First-principles data

[r²SCAN] HfTaC2 in P4/mmm: net magnetic moment μ = 0.00 μ_B/atom